DFT results

rhombohedral ScZr6Sn2N6 [R-3m] was studied in DFT (r2SCAN), where its density equals 7.09 g/cm³, its energy above competing phases equals 62 meV/atom, its cohesive energy equals 6.52 eV/atom and its states at Fermi level equals 0.29 per eV per atom. monoclinic TlGd4Al3Ta2O16 [P21/c] was studied in r²SCAN+rVV10, where its density equals 8.18 g/cm³, its energy above competing phases equals 29 meV/atom and its cohesive energy equals 6.97 eV/atom. Within DFT (r2SCAN), orthorhombic CaNi [Cmcm] is found to have a density of 3.76 g/cm³, an energy above competing phases of 47 meV/atom, a cohesive energy of 3.43 eV/atom and a states at Fermi level of 0.50 per eV per atom. Within DFT (r2SCAN), NaCa14B5N15 [P4] is found to have a density of 2.78 g/cm³, an energy above competing phases of 13 meV/atom, a cohesive energy of 5.01 eV/atom and a states at Fermi level of 0.12 per eV per atom. monoclinic Pt5Au3Zn4 [P2/m] was studied in DFT (LDA), where its density equals 17.40 g/cm³ and its states at Fermi level equals 0.27 per eV per atom. orthorhombic La2TiO5 was studied in r²SCAN+U, where its density equals 5.43 g/cm³ and its energy above competing phases equals -22 meV/atom. Measurements on La2TiO5 (Pnma) find a density of 5500 kg/m³. Within DFT (r2SCAN), monoclinic Fe2SbTe3 [P21] is found to have a density of 7.20 g/cm³, an energy above competing phases of 114 meV/atom, a cohesive energy of 3.13 eV/atom and a states at Fermi level of 0.44 per eV per atom. Within DFT (r2SCAN), orthorhombic diindium triselenide [Cmc21] is found to have a density of 5.46 g/cm³, an energy above competing phases of -19 meV/atom and a cohesive energy of 3.16 eV/atom. Measurements on In2Se3 (P63/mmc) find a density of 5.67 g/cm³. Measurements on In2Se3 (phase not stated) find a cohesive energy of 3.05 eV per atom (heats of formation). trigonal Rh5CuIn6 [P-3m1] was studied in r²SCAN+rVV10, where its density equals 10.75 g/cm³, its energy above competing phases equals 43 meV/atom, its cohesive energy equals 4.50 eV/atom and its states at Fermi level equals 0.28 per eV per atom. Within r²SCAN+rVV10, Cs2Au [P-3m1] is found to have a density of 3.94 g/cm³, an energy above competing phases of 54 meV/atom, a cohesive energy of 1.96 eV/atom and a states at Fermi level of 0.76 per eV per atom. Within DFT (r2SCAN), rhombohedral SrZrN2 [R-3m] is found to have a density of 5.89 g/cm³, an energy above competing phases of -85 meV/atom and a cohesive energy of 5.82 eV/atom. Within r²SCAN+U, monoclinic Mn2Sc3AlO8 [P21/m] is found to have a density of 4.47 g/cm³ and an energy above competing phases of 97 meV/atom. Fe2CoGe [Cmcm] was studied in DFT (r2SCAN), where its density equals 8.30 g/cm³, its energy above competing phases equals 95 meV/atom, its cohesive energy equals 4.53 eV/atom and its states at Fermi level equals 0.60 per eV per atom. TiSi8N12 [Pm] was studied in DFT (r2SCAN), where its density equals 3.24 g/cm³, its energy above competing phases equals 50 meV/atom and its cohesive energy equals 6.02 eV/atom. orthorhombic Zr2Re7N14 [Amm2] was studied in DFT (r2SCAN), where its density equals 10.46 g/cm³, its energy above competing phases equals -4 meV/atom, its cohesive energy equals 6.20 eV/atom and its states at Fermi level equals 0.11 per eV per atom. Within DFT (r2SCAN), orthorhombic Ti3Mo4PtB8 [Pmmm] is found to have a density of 8.19 g/cm³, an energy above competing phases of 38 meV/atom, a cohesive energy of 6.52 eV/atom and a states at Fermi level of 0.49 per eV per atom.